* α-cristobalite SiO2(101) with 4.9 single silanols per nm², band of the antisymmetric C-H stretch of CH3 bonded to Ga (4 modes per cell) at the reacting site after the step O-SiMe3* + GaMe3 → O-GaMe2* + SiMe4 (earlier: SiMe3(NMe2) binds at O-H and loses NMe2 as HNMe2), 1.6 nm² cell: rev-vdW-DF2 (remark: such values missed their lab check in r2SCAN+rVV10; the product may have lower forms) intensity-weighted ⟨ν̃_harm⟩ 3035 cm^-1